{"formula": "V4SiTe8", "sg": "F-43m", "xc": "PET-OMat-S (machine-learned potential)", "polycrystalline longitudinal sound velocity [km/s]": 3.313, "polycrystalline shear wave velocity [km/s]": 1.952, "elastic-constant Debye temperature T_D [K]": 218.7}
{"formula": "MgZrAuPd", "sg": "F-43m", "xc": "EAM (force field)", "polycrystalline longitudinal sound velocity [km/s]": 4.274, "polycrystalline shear wave velocity [km/s]": 1.762, "elastic-constant Debye temperature T_D [K]": 222.7}
{"formula": "CsYIn2Br5Cl", "sg": "P1", "xc": "DFT-PBEsol", "polycrystalline longitudinal sound velocity [km/s]": 2.015, "polycrystalline shear wave velocity [km/s]": 0.685, "elastic-constant Debye temperature T_D [K]": 68.61}
{"formula": "MgScZnNi", "sg": "F-43m", "xc": "PET-OMat-S (machine-learned potential)", "polycrystalline longitudinal sound velocity [km/s]": 5.022, "polycrystalline shear wave velocity [km/s]": 2.549, "elastic-constant Debye temperature T_D [K]": 335.0}
{"formula": "Co3PtMn4", "sg": "Im-3m", "xc": "PET-OMat-S (machine-learned potential)", "polycrystalline longitudinal sound velocity [km/s]": 5.693, "polycrystalline shear wave velocity [km/s]": 2.892, "elastic-constant Debye temperature T_D [K]": 414.6}
{"formula": "W3P2N", "sg": "R32", "xc": "DFT-PBEsol", "polycrystalline longitudinal sound velocity [km/s]": 5.551, "polycrystalline shear wave velocity [km/s]": 2.689, "elastic-constant Debye temperature T_D [K]": 383.0}
{"formula": "Hf4PbGeAs6", "sg": "I-42m", "xc": "DFT-PBEsol", "polycrystalline longitudinal sound velocity [km/s]": 4.152, "polycrystalline shear wave velocity [km/s]": 2.150, "elastic-constant Debye temperature T_D [K]": 267.3}
{"formula": "MgHg3RhNi", "sg": "C2/m", "xc": "DFT-PBEsol", "polycrystalline longitudinal sound velocity [km/s]": 3.735, "polycrystalline shear wave velocity [km/s]": 1.966, "elastic-constant Debye temperature T_D [K]": 242.8}
{"formula": "Ba3Ca3SeS5", "sg": "Cm", "xc": "DFT-PBEsol", "polycrystalline longitudinal sound velocity [km/s]": 4.825, "polycrystalline shear wave velocity [km/s]": 2.770, "elastic-constant Debye temperature T_D [K]": 304.1}
{"formula": "La3Pt6CuAu2", "sg": "C2/m", "xc": "DFT-PBEsol", "polycrystalline longitudinal sound velocity [km/s]": 3.462, "polycrystalline shear wave velocity [km/s]": 1.345, "elastic-constant Debye temperature T_D [K]": 171.5}
{"formula": "InGa2Al2P3Sb2", "sg": "Cm", "xc": "MACE-MPA-0 (machine-learned potential)", "polycrystalline longitudinal sound velocity [km/s]": 4.945, "polycrystalline shear wave velocity [km/s]": 2.647, "elastic-constant Debye temperature T_D [K]": 301.7}
{"formula": "Zn2CdAl2Se6", "sg": "P1", "xc": "DFT-PBEsol", "polycrystalline longitudinal sound velocity [km/s]": 3.794, "polycrystalline shear wave velocity [km/s]": 2.084, "elastic-constant Debye temperature T_D [K]": 238.1}
{"formula": "Mo4SnPb3O16", "sg": "R3", "xc": "DFT-PBEsol", "polycrystalline longitudinal sound velocity [km/s]": 2.761, "polycrystalline shear wave velocity [km/s]": 1.627, "elastic-constant Debye temperature T_D [K]": 212.1}
{"formula": "LaYCuZn", "sg": "F-43m", "xc": "PET-MAD-S 1.6 (machine-learned potential)", "polycrystalline longitudinal sound velocity [km/s]": 3.719, "polycrystalline shear wave velocity [km/s]": 1.865, "elastic-constant Debye temperature T_D [K]": 217.8}
{"formula": "In2Ga2AlAs2Sb3", "sg": "Cm", "xc": "MACE-MPA-0+D3(BJ) (machine-learned potential)", "polycrystalline longitudinal sound velocity [km/s]": 3.993, "polycrystalline shear wave velocity [km/s]": 2.084, "elastic-constant Debye temperature T_D [K]": 227.5}
{"formula": "Y2Si3", "sg": "Imm2", "xc": "DFT-PBEsol", "polycrystalline longitudinal sound velocity [km/s]": 5.707, "polycrystalline shear wave velocity [km/s]": 3.077, "elastic-constant Debye temperature T_D [K]": 372.4}
{"formula": "HgMg3TeSe3", "sg": "Amm2", "xc": "DFT-PBEsol", "polycrystalline longitudinal sound velocity [km/s]": 3.679, "polycrystalline shear wave velocity [km/s]": 1.732, "elastic-constant Debye temperature T_D [K]": 190.4}
{"formula": "MgLaAgIn", "sg": "F-43m", "xc": "PET-OMAD-S (machine-learned potential)", "polycrystalline longitudinal sound velocity [km/s]": 3.022, "polycrystalline shear wave velocity [km/s]": 0.904, "elastic-constant Debye temperature T_D [K]": 105.8}
{"formula": "TaVMoRh", "sg": "F-43m", "xc": "PET-OMat-S (machine-learned potential)", "polycrystalline longitudinal sound velocity [km/s]": 5.209, "polycrystalline shear wave velocity [km/s]": 2.545, "elastic-constant Debye temperature T_D [K]": 342.4}
{"formula": "Fe5Ru", "sg": "Cmmm", "xc": "DFT-PBEsol", "polycrystalline longitudinal sound velocity [km/s]": 6.208, "polycrystalline shear wave velocity [km/s]": 3.297, "elastic-constant Debye temperature T_D [K]": 486.0}
{"formula": "ZrTa3Zn2", "sg": "Fmm2", "xc": "DFT-PBEsol", "polycrystalline longitudinal sound velocity [km/s]": 4.616, "polycrystalline shear wave velocity [km/s]": 2.394, "elastic-constant Debye temperature T_D [K]": 311.0}
{"formula": "Al3B2As5", "sg": "Imm2", "xc": "DFT-PBEsol", "polycrystalline longitudinal sound velocity [km/s]": 6.250, "polycrystalline shear wave velocity [km/s]": 3.646, "elastic-constant Debye temperature T_D [K]": 453.0}
{"formula": "MgPt6Cu", "sg": "Fm-3m", "xc": "DFT (LDA)", "polycrystalline longitudinal sound velocity [km/s]": 4.532, "polycrystalline shear wave velocity [km/s]": 2.241, "elastic-constant Debye temperature T_D [K]": 308.2}
{"formula": "Ca3In2Ga", "sg": "Cmmm", "xc": "DFT-PBEsol", "polycrystalline longitudinal sound velocity [km/s]": 3.928, "polycrystalline shear wave velocity [km/s]": 2.220, "elastic-constant Debye temperature T_D [K]": 247.9}